Simulation summary

tetragonal ordered Cd₀.₈Zn₀.₂S in I4̄m2, ε_biax = -2.4% in the (001) plane by HSE06 => calculated smallest direct gap 2.225 eV, median energy of the optical transitions 7.045 eV
trigonal InAl₂P₂As in P3m1, in the GaAl₂P₂As lattice by B3PW91 => calculated smallest direct gap 2.090 eV
B2Al3InN6 in P1 by HSE06 => calculated smallest direct gap 4.244 eV, median energy of the optical transitions 9.640 eV
monoclinic ruthenium tetroxide in C2/c, ε_biax = +2% in the (001) plane by optB88-vdW => calculated smallest direct gap 2.380 eV